Simulation summary

compound & space group & case & method & remark & result \\
\hline
Ba2Sc2O5 & Pbam & at 6 GPa & r²SCAN & - & mean atomic volume 15 A^3/atom \\
Rb2LiCrH6 & P-3m1 & - & CAM-B3LYP & - & maximum local spin moment 2.958 μ_B \\
ordered YGa$_{2}$Sc$_{0.5}$Al$_{0.5}$N$_{4}$ & Amm2 & under uniaxial strain of -3% in the [001] direction & revTPSS & - & 50th-percentile optical transition energy 5.796 eV \\
ClLi$_{4}$N & R$\bar{3}$m & -1.5% isotropic strain within the (10$\bar{1}$0) plane & optB88-vdW & - & theoretical minimum direct band gap 2.092 eV \\
V$_{2}$TiWS$_{8}$ (vanadium titanium tungsten sulfide) & Pmm2 & - & r2SCAN+D3(BJ) & - & formation energy from the elements -1.1 eV atom⁻¹ \\
K$_{2}$MnBr$_{4}$ (potassium manganese bromide) & I4/mmm & - & HSE06 & not the ground state & elastic tensor component C$_{44}$ 5.86 GPa; maximum local spin moment 4.668 μ_B; Poisson's ratio ν$_{H}$ in the Hill approximation 0.308; polycrystalline longitudinal elastic wave velocity v$_{l}$ 3.029 km/s; polycrystalline transverse sound velocity 1.594 km/s; Debye temperature Θ$_{D}$ from the average sound velocity 164.2 K \\
C$_{4}$Mo$_{2}$NbSi & P3m1 & P3m1-ordered, unlike-pair fraction 10% & mBEEF & - & D(E) averaged from about 0.4 eV below to about 0.4 eV above E$_{F}$ 0.504 states/eV per atom \\
Fe$_{3}$CoMnNi intermetallic & P4mm & +0.8% isotropic strain within the (001) plane & rMS-RPBEl & - & theoretical electronic band gap 0.0 eV \\
Ba$_{2}$LaTaO$_{6}$ (barium lanthanum tantalum oxide) & C2/m & under uniaxial strain of -1% in the [100] direction & CHGNet 0.3.0 (machine-learned potential) & - & strain energy 0.540 meV/atom; uniaxial stress (tension positive) -1.079 GPa \\
Ru2N & I41/amd & - & r²SCAN & - & formation energy from the elements 0.5 eV atom⁻¹ \\
MoReSe2Te2 & P-6m2 & - & rev-vdW-DF2 & - & mean atomic volume 23 A^3/atom \\
Nb$_{2}$Os$_{3}$Co intermetallic & R$\bar{3}$m & - & r²SCAN & - & ρ$_{calc}$ 15.03 g/cm3; ⟨d$_{NN}$⟩ 2.624 Å; a-axis length 5.085 Å; c-axis lattice parameter 12.07 Å; mean distance d$_{avg}$ of the 6 nearest atoms from the Os site 2.525 Å \\